Simulation summary

At the G0W0@r²SCAN, before the exciton level, alpha-ZrNBr shows a computed G0W0 band gap without excitonic effects of 3.14 eV.

At the G0W0@r²SCAN, before the exciton level, K₄SeBr₂ (R-3m) shows a computed G0W0 band gap without excitonic effects of 4.64 eV.

According to G0W0@r²SCAN, before the exciton, KVMoO6 (Cm) has a computed G0W0 band gap without excitonic effects of 4.91 eV.

According to G0W0@r²SCAN, before the exciton, K₃Mg₂PCl₄ (R-3m) has a computed G0W0 band gap without excitonic effects of 4.22 eV.

According to G0W0@r²SCAN, before the exciton, CsGaHP₃O₁₀ (P2/c) has a computed G0W0 band gap without excitonic effects of 8.74 eV.

According to G0W0@r²SCAN, before the exciton, Rb₂OSeCl₄ (Cmcm) has a computed G0W0 band gap without excitonic effects of 5.36 eV.

At the G0W0@r²SCAN, before the exciton level, Y₃Cu₃Sb₄ (I-43d) shows a computed G0W0 band gap without excitonic effects of 0.74 eV.

At the G0W0@r²SCAN, before the exciton level, alpha-quartz SiO₂ (P3₁21) shows a computed G0W0 band gap without excitonic effects of 9.75 eV.

At the G0W0@r²SCAN, before the exciton level, CsPH₂ (P2₁/m) shows a computed G0W0 band gap without excitonic effects of 4.23 eV.

According to G0W0@r²SCAN, before the exciton, Na2TiO3 (C2/c) has a computed G0W0 band gap without excitonic effects of 6.42 eV.

According to G0W0@r²SCAN, before the exciton, Na₂ZrBr₆ (P2₁/c) has a computed G0W0 band gap without excitonic effects of 5.14 eV.

According to G0W0@r²SCAN, before the exciton, BaGeN2 (Cmce) has a computed G0W0 band gap without excitonic effects of 3.70 eV.

At the G0W0@r²SCAN, before the exciton level, Rb₂SeO₃ (P-3m1) shows a computed G0W0 band gap without excitonic effects of 7.34 eV.

At the G0W0@r²SCAN, before the exciton level, CsAlS₂ (P-43m) shows a computed G0W0 band gap without excitonic effects of 5.49 eV.

According to G0W0@r²SCAN, before the exciton, BPO₄ (C222₁) has a computed G0W0 band gap without excitonic effects of 10.74 eV.

According to G0W0@r²SCAN, before the exciton, RbCdBr3 (P63/mmc) has a computed G0W0 band gap without excitonic effects of 5.08 eV.